Calculated properties

| Crystal | Symmetry | Method | Average volume per atom [Å3/atom] |
|---|---|---|---|
| ScGe | I41/amd | PET-OMAD-S (machine-learned potential) | 18.5 |